| crystal | symmetry | theory | remark | energy of mixing from Sr2AlNbO6 and Sr2AlTaO6 in the P4/mmm structure [meV/atom] |
|---|---|---|---|---|
| Sr4Al2TaNbO12 | I4/mmm | PBEsol | doubtful: the cell and its end members may not have kept one structure | 0.119 |